Computed values

1. AlCuSSe (Cc, no. 9), (010) slab, film 3.8 angstroms in thickness: HISS electron affinity (EA) 2.89 eV
2. Al3As3Ga2Sb2 (Imm2, no. 44), (010) slab, film 8.3 angstroms in thickness: r2SCAN meta-GGA electron affinity (EA) 4.01 eV
3. BeCd2SeTe2 (Imm2, no. 44), (100) slab, film 8.4 angstroms in thickness: TASK electron affinity (EA) 2.86 eV
4. Ba5SSe4 (Immm, no. 71), (100) slab, film 6.9 angstroms in thickness: GAM electron affinity (EA) 2.50 eV
5. In4PAs3 (Pmn21), (110) surface, 8.3 Å film: HSE06 hybrid DFT electron affinity (EA) 3.93 eV
6. As2Na5Rb (Immm, no. 71), (010) slab, film 13.4 angstroms in thickness: sX-LDA electron affinity (EA) 2.57 eV
7. HgMgS4Zn2 (R3m, no. 160), (11-20) slab, film 5.9 angstroms in thickness: HSE06 hybrid DFT electron affinity (EA) 3.42 eV
8. Ge6SiC (Cm), (010) surface, 7.5 Å film: HSE06 hybrid DFT electron affinity (EA) 4.44 eV
9. Hf2Mg3N6Ti, (100)-oriented film, around 13 Å in thickness, indices relative to the ordered structure's axes, outermost Mg exchanged for Zn: r2SCAN meta-GGA electron affinity (EA) 3.14 eV
10. As2Ba2Mg (Cmc2_1, no. 36), (100) slab, film 9.1 angstroms in thickness: HSE12s electron affinity (EA) 2.52 eV
11. BiO3Sc (Pnma, no. 62), (001) slab, film 11.1 angstroms in thickness: DFT (PBEsol) electron affinity (EA) 2.88 eV
12. rutile O2Ti (P4_2/mnm, no. 136), (001) slab, film 7.4 angstroms in thickness: DFT (PBEsol) electron affinity (EA) 4.16 eV; vs experiment: O2Ti (rutile, P42/mnm): electron affinity 4 eV (single crystal, derived from Au barrier height, assuming effective mass 9 m0, Au Schottky barrier)